Calculated properties

Mg4P6N12Te (space group No. 217) by r2SCAN meta-GGA => powder SHG coefficient 2.39 pm/V, largest second-harmonic generation d coefficient for all-parallel polarisations 3.27 pm/V, real part of the refractive index 1.97, Miller coefficient 0.100 pm/V
Y2MoO5 (space group Pnma), at 300 K by r²SCAN+U => grain-interior phonon thermal conductivity parallel to a at 100 nm grain size 4.4 W m-1 K-1, b-axis lattice thermal conductivity of a single 100 nm grain 6.7 W m-1 K-1, single-grain lattice thermal conductivity κl (c axis, 100 nm grain) 4.8 W m-1 K-1
AgAlS2 (space group Pna21) by r2SCAN meta-GGA => Frohlich constant for electrons 0.552, polaron binding energy E_pol (electron) 24 meV, electron-polaron mass m_pol 0.27 m_e, average LO phonon energy 43 meV
NdKS2 (space group No. 166) by r²SCAN and r²SCAN+rVV10 => electronic dielectric constant 4.58, phonon contribution to the static permittivity 7.39, real part of the refractive index 2.14, birefringence 0.286, R (below Eg) 0.132, αe 14.3 Å³ per formula unit
MoLa2LiO6 (space group No. 14) by r²SCAN+U => root-mean-square displacement of Li along one axis at 0 K 0.091 angstrom, root-mean-square displacement of La along one axis at 0 K 0.035 angstrom, root-mean-square displacement of Mo along one axis at 0 K 0.032 angstrom, root-mean-square displacement of O along one axis at 0 K 0.059 angstrom
Pt2Mo (space group No. 71) by r2SCAN meta-GGA => D(EF) with spin-orbit interaction 0.60 per eV per atom
InAsO4 (space group No. 62), T = 600 K by r2SCAN meta-GGA => frequency at which the normalised accumulated lattice thermal conductivity for 100 nm crystallites reaches 50% 62 1/cm, frequency at which the normalised accumulated lattice thermal conductivity for 100 nm crystallites reaches 90% 192 1/cm
ferroelectric NaNO2 by r2SCAN meta-GGA => Frohlich constant for electrons 7.45, average LO phonon energy 42 meV
TlHPO3 (space group P21/c) by HSE06 hybrid DFT => electronic dielectric constant 3.07, real part of the refractive index 1.75, birefringence 0.018, R (below Eg) 0.075, αe 8.95 Å³ per formula unit
CuYCaTe3 (space group No. 11) by HSE06 + SOC => intrinsic electrical conductivity divided by the relaxation time at 600 K 0.00083 ×10¹⁸ per Ω m s, intrinsic electrical conductivity divided by the relaxation time at 900 K 0.028 ×10¹⁸ per Ω m s
Ga2Pt2ScY (space group No. 164) by PBEsol + SOC => relative increase in electrical resistivity with temperature at 300 K 0.34 % per K, electrical resistivity at 77 K 7.8 uOhm cm, resistivity of a 8 nm nanowire along the most favorable of the three axes at 300 K 41 uOhm cm, 300 K current-weighted mean free path of conduction electrons 4.2 nm, Drude relaxation time at 300 K 6.0 fs, electronic thermal conductivity from the Wiedemann–Franz law at 300 K 20 W m-1 K-1
GaMnSe3 (space group No. 36), T = 600 K by r²SCAN+rVV10 => median speed of heat-carrying phonons along the lowest-κ direction 1.1 km s⁻¹, median heat-carrier lifetime in the least thermally conductive direction 17 ps
SnCdAg2Se2S2 (space group No. 42), n-type carriers by HSE06 + SOC => Seebeck coefficient S at T = 300 K and doping concentration 1e+18 cm⁻³ -237 uV/K, Seebeck coefficient S at T = 300 K and doping concentration 1e+19 cm⁻³ -85 uV/K, Seebeck coefficient S at T = 300 K and doping concentration 1e+20 cm⁻³ -24 uV/K
Ti3W (space group Fm-3m) by r2SCAN meta-GGA => net magnetization 0.38 T, electron spin polarisation at εF 16 %
kesterite SnZnAg2S4 by HSE06 + SOC => S_undoped(900 K) -626 uV/K
SmTiO3Cl (space group C2/m), holes by HSE06 hybrid DFT => Seebeck coefficient S at T = 900 K and doping concentration 1e+18 cm⁻³ 850 uV/K, Seebeck coefficient S at T = 900 K and doping concentration 1e+19 cm⁻³ 652 uV/K, Seebeck coefficient S at T = 900 K and doping concentration 1e+20 cm⁻³ 453 uV/K, Seebeck coefficient S at T = 900 K and doping concentration 1e+21 cm⁻³ 255 uV/K